Calculated properties

We ran PET-OMat-S (machine-learned potential) on Ta2VSi6 in C222 and found that its bulk modulus B is 180 GPa.
We ran r²SCAN on BaZn2Pb3S6 in C2/m (remark: doubtful) and found that its orientationally averaged electronic relative permittivity εr,∞ is 8.238 and its n_avg (long-wavelength limit, mean over directions) is 2.870.
We ran DFT-LDA on Sc2NbB6 in P6/mmm and found that its density of states within about 0.2 eV of the Fermi energy is 0.173 states/eV per atom.
When TaZr2 in P6/mmm is calculated with GGA-PBEsol, the average volume per atom is 20.2 Å^3/atom.
We ran GGA-PBEsol on Ti3ZnC2 in P6_3/mmc and found that its lowest optical-branch frequency at the BZ center (negative for an imaginary mode) is 49.40 cm^-1, its ρab (phonon-limited, 300 K) is 18.29 micro-ohm cm, its c-axis resistivity due to electron-phonon scattering at room temperature is 79.63 micro-ohm cm, its electron-phonon coupling strength λ is 0.271 and its electron mean free path λ (300 K) is 7.795 nm.
We ran rVV10 on In2SrCl2Br2 in C2/m and found that its GH is 4.38 GPa, its VRH-averaged elastic modulus E is 12.26 GPa, its Poisson's ratio (Hill) is 0.400, its longitudinal sound velocity vl (polycrystalline) is 2.598 km/s and its speed of sound (shear waves, polycrystal) is 1.059 km/s.
We ran r²SCAN on TaCo2B2 in I4/mmm (-2.25% biaxial strain in the (110) plane) and found that its average volume per atom is 9.2 Å^3/atom.
When La2ZnAl3 in R-3m is calculated with PET-MAD-S 1.6 (machine-learned potential), the elastic stiffness constant C44 is 38.24 GPa, the Poisson's ratio (Hill) is 0.270, the longitudinal sound velocity vl (polycrystalline) is 4.285 km/s, the speed of sound (shear waves, polycrystal) is 2.406 km/s and the Debye temperature derived from elastic moduli is 284.3 K.
We ran r2SCAN-L on Ca3Sn in Pm-3m (remark: doubtful: it includes the strain energy of another functional's geometry) and found that its enthalpy of formation is -0.48 eV/atom.
We ran HSE12s on MgYAu2Hg2 in P-3m1 (on the lattice of MgYAu2Zn2) and found that its calculated band-gap energy is 0.00 eV.
We ran optB88-vdW on ZrVCSi in P-3m1 and found that its average volume per atom is 13.9 Å^3/atom.
When CdRuF6 in R-3 is calculated with r²SCAN, the enthalpy of formation is -2.16 eV/atom.
We ran PET-MAD-S 1.6 (machine-learned potential) on Cs2Na2CdP2 in R-3m and found that its enthalpy of formation is -0.40 eV/atom.
When TaSb2N3 in P4/mmm is calculated with r²SCAN, the enthalpy of formation is 0.69 eV/atom.
When Mg2Si2P3Bi in C2 is calculated with HSE (remark: doubtful: it includes the strain energy of another functional's geometry), the enthalpy of formation is -0.30 eV/atom.
When Mo3WO12 in P1 is calculated with HISS (remark: doubtful), the hole eff. mass (directional harmonic avg.) is 1.458 mₑ.